Calculated properties

With r2SCAN+rVV10, we obtain for tetragonal BaMnPF(100) (space group P4/nmm, tetragonal) (t_film = 3.9 Å) a work function of 2.8 eV. With r²SCAN, we obtain for the (101) surface of Ba2Rh (space group P42/mnm) (7.7 Å film) a work function of 2.0 eV.